1. Sb2OSe2 (C2/m, no. 12): r2SCAN+SOC (remark: The undoped crystal's own electrons and holes change the coefficient by 10 μV/K or more up to 10¹⁹ per cm³ at 900 K, and the second set's often at heavier doping and lower temperature too. Those values, of which some even have their sign reversed, hang on the gap, and on giving electrons and holes the same relaxation time. r2SCAN usually makes a gap too narrow. HSE06 gives these bands a gap of 1.35 eV) S (undoped, 600 K) -631 μV/K, S (undoped, 900 K) -479 μV/K
2. 1T-PtS2 (P-3m1): HSE06+SOC S (undoped, 600 K) -419 μV/K, S (undoped, 900 K) -271 μV/K